First-principles data

We ran DFT (r2SCAN) on Ca_W in W (Im-3m) and found that its QTAIM atomic charge q(Ca) is 1.06 e, its magnetic moment on the Ca atom is 0 μ_B, its V_rel is 5.7 Å³ and its d_min(Ca-W) is 2.81 Å.